formula, symmetry, case, functional, remark, substitution energy [eV]
intermetallic Y₃Ag₂Al₇, "C2/m, #12", "Ni-for-Al substitution (Ni_Al) (6-fold site), 1 in 21", HSE06 hybrid DFT, -, 0.0
Nb₅WC₃ (niobium tungsten carbide), "P3m1, #156", "vanadium-for-W substitution, 1 in 4", r2SCAN meta-GGA, -, -0.6
intermetallic La₂IrPt₃Ga₄, "C222, #21", "Si-for-Ga substitution (Si_Ga) (site 3 of 3), 1 in 12", rMS-RPBEl, doubtful: it includes the strain energy of another functional's geometry, -0.7
TaWV₂S₈ (tantalum tungsten vanadium sulfide), "P6̄m2, #187", "N-for-S substitution (N_S) (site 4 of 4), 1 in 24", SevenNet-l3i5 (machine-learned potential), doubtful: it includes the strain energy of another functional's geometry, 2.3
Hg₂MgSTe₂, "Cm, #8", "P-for-Te substitution (P_Te) (next to 3 Hg and 1 Mg), 1 in 12", DFT-LDA, doubtful: it includes the strain energy of another functional's geometry, 1.2
HfB₂ (hafnium boride), "P3̄m1, #164", "Al-for-B substitution (Al_B), 1 in 36", r2SCAN+D3(BJ)-ATM, -, 3.8
ordered AlP₀.₆₂₅Sb₀.₃₇₅, "Amm2, #38", "S-for-P substitution (S_P) (site 1 of 4), 1 in 20", PET-MAD-S 1.6 (machine-learned potential), -, -0.3
orthorhombic SiS2, Ibam, "C substituting for S, 1 in 24", HSE06+D3(BJ), -, 5.4
Cd₂HgO₃ (cadmium mercury oxide), "R3̄m, #166", "Tl-for-Cd substitution (Tl_Cd), 1 in 8", HSE06 hybrid DFT, doubtful: it includes the strain energy of another functional's geometry, 1.3
intermetallic Fe₆CoNi₅, "P4/mmm, #123", "Pt-for-Co substitution (Pt_Co), 1 in 4", r2SCAN meta-GGA, -, -0.5
WC-type MoC, -, "Lu-for-Mo substitution (Lu_Mo), 1 in 18", HSE06 hybrid DFT, -, 3.2
ScCo₃B₂ (scandium cobalt boride), "P6/mmm, #191", "Hf-for-Sc substitution (Hf_Sc), 1 in 6", DFT (PBEsol), -, -0.3
intermetallic MnFe, "P6̄m2, #187", "Al-for-Fe substitution (Al_Fe), 1 in 18", DFT (PBEsol), -, 0.1
ilmenite CdSnO3, R-3, "Re substituting for Cd, 1 in 8", MS-PBEl, doubtful: it includes the strain energy of another functional's geometry, 3.8
intermetallic Ta₄V₉, "R3̄m, #166", "Cr-for-vanadium substitution (Cr_V) (6-fold site), 1 in 36", HSE06 hybrid DFT, -, 0.9
tetragonal Fe₂B, "I4/mcm, #140", "Au-for-Fe substitution (Au_Fe), 1 in 16", MACE-MPA-0 (machine-learned potential), -, 2.2
ZnAs₂F₁₂, "P1̄, #2", "Cl-for-F substitution (Cl_F) (site 6 of 6), 1 in 36", r2SCAN+D3(BJ), doubtful: it includes the strain energy of another functional's geometry, 2.2
ScNi₂P₂ (scandium nickel phosphide), "P3̄m1, #164", "Zr-for-Sc substitution (Zr_Sc), 1 in 6", PET-OMat-S (machine-learned potential), -, -0.1
ordered In₀.₃₇₅Al₀.₆₂₅P, "R3m, #160", "Sb-for-P substitution (Sb_P) (site 1 of 8), 1 in 24", r2SCAN+SOC, doubtful: it includes the strain energy of another functional's geometry, 1.3
Hf3V2Se9Te, P3m1, "Ga substituting for V (next to 6 Se), 1 in 6", PET-OMat-S (machine-learned potential), doubtful: it includes the strain energy of another functional's geometry, 1.0
ScMoNi6, Pmm2, "Cr substituting for Mo, 1 in 4", r2SCAN meta-GGA, -, 0.5
CaCu₂O₄ (calcium copper oxide), "Pmna, #53", "Zn-for-Cu substitution (Zn_Cu), 1 in 8", r2SCAN+D4, doubtful: it includes the strain energy of another functional's geometry, -0.3
MgRh2Pt, P4/mmm, "Cd substituting for Mg, 1 in 8", HSE06 hybrid DFT, -, 1.5
ordered Hf₀.₈Ti₀.₂S₂, "P3̄m1, #164", "Nb-for-Ti substitution (Nb_Ti), 1 in 4", rVV10, doubtful, 0.9
NbCrN, P4/nmm, "Ta substituting for Nb, 1 in 8", r2SCAN meta-GGA, -, 0.0
intermetallic LaIr₄Zn₈, "C2/m, #12", "In-for-Zn substitution (In_Zn) (next to 4 Ir and 6 Zn), 1 in 16", DFT (PBEsol), -, 0.4
intermetallic Nb₆WIr, "Amm2, #38", "Ti-for-Nb substitution (Ti_Nb) (site 1 of 4), 1 in 24", OFR2, doubtful: it includes the strain energy of another functional's geometry, 0.1
UFeC₂ (uranium iron carbide), "P4/nmm, #129", "Zr-for-U substitution (Zr_U), 1 in 8", PET-OMat-S (machine-learned potential), -, -0.7
Ca₃VN₃ (calcium vanadium nitride), "Cmcm, #63", "Cr-for-vanadium substitution (Cr_V), 1 in 4", r2SCAN meta-GGA, -, 1.2
Li₃HTeO₄, "P2₁/m, #11", "Cu-for-Li substitution (Cu_Li) (site 1 of 2), 1 in 12", mBEEF, doubtful: it includes the strain energy of another functional's geometry, 3.6
intermetallic Sc₅IrZn₄, "P4/mmm, #123", "Mn-for-Sc substitution (Mn_Sc) (site 1 of 3), 1 in 20", r2SCAN meta-GGA, -, 0.6
intermetallic Ba₆Pt₂PdAu, "R3, #146", "Ni-for-Pt substitution (Ni_Pt) (site 1 of 2), 1 in 6", WC, doubtful: it includes the strain energy of another functional's geometry, 2.6